Simulation summary

- Cu3AgTiTe4 (No. 23): SCAN (remark: doubtful: it includes the strain energy of another functional's geometry) mixing energy relative to Cu4TiTe4 and Ag4TiTe4 in the I-42m structure 6.139 meV per atom
- Cu2Ag2TiTe4 (No. 5): revPBE0 (remark: doubtful: it includes the strain energy of another functional's geometry) mixing energy relative to Cu4TiTe4 and Ag4TiTe4 in the I-42m structure 2.580 meV per atom